DFT results

## Zr3Ir6FeCo2 (C2/m)
r2SCAN results
remark: not the ground state; doubtful: it relaxed to a cell whose proportions differ from the given one's by over 8%
mixing energy relative to ZrIr2Co and ZrIr2Fe in the P4/mmm structure: -27.01 meV per atom
ν (Hill average): 0.310
longitudinal sound velocity vl (polycrystalline): 4.971 km/s
aggregate shear-wave velocity VS: 2.610 km/s
θD from the mean sound velocity: 350.3 K